Simulation summary

Calculations on Ba3Si6O12N2 (P-3) (temperature: 300) with hybrid DFT (HSE06) yield a lattice thermal conductivity in its best direction at 300 K by the Boltzmann equation in HSE06 of 2.83 W/(m K), a mean lattice thermal conductivity with one isotope of each element at 300 K by the Boltzmann equation in HSE06 of 2.44 W/(m K), a share of the heat-carrying phonons' scattering that is by four-phonon collisions at 300 K by the Boltzmann equation in HSE06 of 9.0 %, a free path beyond which half of the heat is carried at 300 K by the Boltzmann equation in HSE06 of 4.6 nm, a lattice thermal conductivity along a at 300 K by the Boltzmann equation in HSE06 of 2.83 W/(m K) and a lattice thermal conductivity along b at 300 K by the Boltzmann equation in HSE06 of 2.83 W/(m K).